First-principles data

When monoclinic Pd6AgAu3Sn2 (#8) is calculated with DFT (r2SCAN), the average volume per atom is 16.6 Å³ per atom. When Zr4CN (Cmmm) (+2% biaxial strain in the (010) plane) is calculated with HSEsol, the average volume per atom is 16.6 Å³ per atom.